Calculated properties

crystal	symmetry	case	functional	remark	smallest-magnitude principal value of the ¹⁷O hyperfine tensor [MHz]	principal component of A(¹⁷O) with the second-largest magnitude [MHz]	largest-magnitude principal value of the ¹⁷O hyperfine tensor [MHz]	core correction A1c to the ¹⁷O Fermi-contact hyperfine coupling [MHz]
anatase TiO2	I41/amd	N on O's site next to interstitial H, charge +1, spin 1/2, about Cs symmetry, nucleus: O with 3 Ti at 1.94 to 1.96 Å, 2.9 Å from the atom with the most spin, mean of 2 alike	HSE06	this charge is never the stable one	-0.85	-0.98	-15.1	3.83
alpha-quartz SiO2	P3221	Se on O's site, charge +1, spin 1/2, about C1 symmetry, nucleus: O with 2 Si at 1.60 to 1.63 Å, 2.96 Å from the atom with the most spin	HSE06	-	-1.47	-1.62	-13.5	3.00